Simulation summary

## Ca<sub>2</sub>SnTe<sub>3</sub>(010) (Immm), 9.5 Å film
HSE06 results
mean distance to the nearest neighbour: 3.127 Å
distance between the film's outermost nuclei: 6.576 Å
shortest distance between two atoms: 3.048 Å

## Ni4Zn3Ge (I4/mmm), (100) surface, 3.8 Å film
r2SCAN results
mean distance to the nearest neighbour: 2.411 Å
distance between the film's outermost nuclei: 2.621 Å
shortest distance between two atoms: 2.372 Å

## ZrIn<sub>2</sub>Al(100) (I4/mmm), 4.1 Å film
r2SCAN results
mean distance to the nearest neighbour: 2.885 Å
distance between the film's outermost nuclei: 2.212 Å
shortest distance between two atoms: 2.740 Å

## ScIrGa(001) (Pnma), 11.2 Å film
r2SCAN results
mean distance to the nearest neighbour: 2.555 Å
distance between the film's outermost nuclei: 10.29 Å
shortest distance between two atoms: 2.421 Å

## AlBN<sub>2</sub>(010) (Pc), 5.6 Å film
HSE06 results
mean distance to the nearest neighbour: 1.555 Å
distance between the film's outermost nuclei: 4.003 Å
shortest distance between two atoms: 1.467 Å

## ordered Ta<sub>1.5</sub>Nb<sub>0.5</sub>Mo(110) (P4/mmm), 9.1 Å film
r2SCAN results
mean distance to the nearest neighbour: 2.711 Å
distance between the film's outermost nuclei: 6.764 Å
shortest distance between two atoms: 2.659 Å

## SrPt<sub>2</sub>InSb(010) (P2<sub>1</sub>/m), 9.0 Å film
r2SCAN results
mean distance to the nearest neighbour: 2.743 Å
distance between the film's outermost nuclei: 7.835 Å
shortest distance between two atoms: 2.642 Å

## Zr<sub>2</sub>VN<sub>2</sub>(100) (C2/m), 9.0 Å film
r2SCAN results
mean distance to the nearest neighbour: 2.070 Å
distance between the film's outermost nuclei: 7.639 Å
shortest distance between two atoms: 1.997 Å

## In<sub>2</sub>Te<sub>3</sub>(10-11) (R-3c), 9.2 Å film
r2SCAN results
mean distance to the nearest neighbour: 2.867 Å
distance between the film's outermost nuclei: 7.399 Å
shortest distance between two atoms: 2.842 Å

## MnPt<sub>2</sub>Al, slab model of the (110) surface, about 12 Å thick, with Zn for the outermost Al
PBEsol results
mean distance to the nearest neighbour: 2.591 Å
height between the outermost atoms: 10.65 Å
distance from a replaced site to the nearest atom of the rest of the film: 2.636 Å

## Ba<sub>2</sub>TaS<sub>2</sub>Se<sub>2</sub>(100) (I4/mmm), 11.9 Å film
r2SCAN results
mean distance to the nearest neighbour: 2.696 Å
distance between the film's outermost nuclei: 9.897 Å
shortest distance between two atoms: 2.249 Å

## Y<sub>2</sub>Pd<sub>4</sub>Sn(10-11) (R-3m), 7.7 Å film
r2SCAN results
mean distance to the nearest neighbour: 2.697 Å
distance between the film's outermost nuclei: 6.042 Å
shortest distance between two atoms: 2.617 Å

## Sc<sub>3</sub>Pd<sub>2</sub>Ni(10-10) (P-3m1), 11.8 Å film
r2SCAN results
mean distance to the nearest neighbour: 2.675 Å
distance between the film's outermost nuclei: 10.53 Å
shortest distance between two atoms: 2.503 Å

## AgZn<sub>2</sub>AlSe<sub>4</sub>(100) (I-42m), 11.5 Å film
HSE06 results
mean distance to the nearest neighbour: 2.393 Å
distance between the film's outermost nuclei: 11.84 Å
shortest distance between two atoms: 2.292 Å

## TiPt<sub>2</sub>Ga(10-10) (P6<sub>3</sub>/mmc), 3.6 Å film
r2SCAN results
mean distance to the nearest neighbour: 2.469 Å
distance between the film's outermost nuclei: 2.793 Å
shortest distance between two atoms: 2.425 Å

## La<sub>2</sub>Sc<sub>2</sub>Bi<sub>2</sub>P(100) (I4/mmm), 12.1 Å film
r2SCAN results
mean distance to the nearest neighbour: 2.783 Å
distance between the film's outermost nuclei: 10.37 Å
shortest distance between two atoms: 2.435 Å

## RhCo4Pt3 (C2/m), (010) surface, 5.3 Å film
r2SCAN results
mean distance to the nearest neighbour: 2.460 Å
distance between the film's outermost nuclei: 4.177 Å
shortest distance between two atoms: 2.357 Å

## MoPd<sub>8</sub>(100) (I4/mmm), 8.2 Å film
r2SCAN results
mean distance to the nearest neighbour: 2.676 Å
distance between the film's outermost nuclei: 6.811 Å
shortest distance between two atoms: 2.646 Å

## VRu<sub>3</sub>, slab model of the (111) surface, about 9 Å thick, with Ni for the outermost Ru
PBEsol results
mean distance to the nearest neighbour: 2.424 Å
height between the outermost atoms: 6.203 Å
distance from a replaced site to the nearest atom of the rest of the film: 2.422 Å

## Ca<sub>2</sub>YZn<sub>3</sub>, slab model of the (110) surface, about 8 Å thick, with Ba for the outermost Ca
PBEsol results
mean distance to the nearest neighbour: 3.017 Å
height between the outermost atoms: 6.252 Å
distance from a replaced site to the nearest atom of the rest of the film: 3.272 Å

## Zr<sub>2</sub>ZnAl, slab model of the (100) surface, about 11 Å thick ({110} on the underlying tetragonal axes), with In for the outermost Al
PBEsol results
mean distance to the nearest neighbour: 2.886 Å
height between the outermost atoms: 8.939 Å
distance from a replaced site to the nearest atom of the rest of the film: 3.012 Å

## NaBi<sub>2</sub>NbO<sub>6</sub>(010) (P2<sub>1</sub>/c), 9.1 Å film
HSE06 results
mean distance to the nearest neighbour: 2.021 Å
distance between the film's outermost nuclei: 8.319 Å
shortest distance between two atoms: 1.823 Å

## Sc<sub>3</sub>IrO(10-10) (R-3c), 3.5 Å film
r2SCAN results
mean distance to the nearest neighbour: 2.159 Å
distance between the film's outermost nuclei: 2.305 Å
shortest distance between two atoms: 2.046 Å

## Sb<sub>3</sub>Se<sub>4</sub> (C2/m)
r²SCAN+D3(BJ) results
remark: doubtful: the cells may differ in a second way, such as a distortion that only some of them made, so their differences needn't come from the stated change
mean distance to the nearest neighbour: 2.811 Å